With r2SCAN+D3(BJ)-ATM, we obtain for Sr$_{4}$TiSnO$_{8}$ (space group C2/m) (remark: doubtful: the cell and its end members may not have kept one structure) an enthalpy of mixing ΔH$_{mix}$ from the Cmce end members Sr$_{2}$SnO$_{4}$ and Sr$_{2}$TiO$_{4}$ of 4.750 meV atom⁻¹.